Computed values

SiFCH₃(ads) → CH₃(ads) + SiF(ads) on C49-TiSi₂(021) (Si termination, a < c < b) by r2SCAN+rVV10//rev-vdW-DF2 (remark: not checked against measurements) => ΔE_rxn (species adsorbed separately) -0.45 eV
Al(CH₃)F₂(ads) → Al(CH₃)F(ads) + F(ads) on the Mo(110) surface by rev-vdW-DF2 (remark: this method puts whole depositions too far uphill) => ΔE_rxn (species adsorbed separately) 0.49 eV